Calculations on the initial uptake of bis(ethylbenzene)molybdenum after the inhibitor acetylacetone (enol) (100 Pa; a layer with a one-molecule gap in each cell wherever it stays) on clean Mo(110) surface versus an a-SiO₂ surface with 4.1 OH groups per nm² (precursor at 10 Pa) with transition-state theory on r2SCAN+rVV10 (no better than guessing on published processes) (remark: this method missed its lab check on sticking probabilities; first steps on ideal surfaces, not a film's selectivity; one patch of a glass that a learned potential made; the limits are for a further step that takes 1 s or no time; the slab has a lower form; this approach missed its lab check on selectivity; uptake on Mo(110) may be too high; uptake on SiO2 is rough) yield a lower limit of log10 of the uptake rate on Mo(110) over that on SiO2 (150 °C) of 2.8, a lower limit of log10 of the uptake rate on Mo(110) over that on SiO2 (250 °C) of 2.2, a lower limit of log10 of the uptake rate on Mo(110) over that on SiO2 (350 °C) of 1.8, a upper limit of log10 of the uptake rate on Mo(110) over that on SiO2 (150 °C) of 4.3, a upper limit of log10 of the uptake rate on Mo(110) over that on SiO2 (250 °C) of 6.0 and a upper limit of log10 of the uptake rate on Mo(110) over that on SiO2 (350 °C) of 7.3.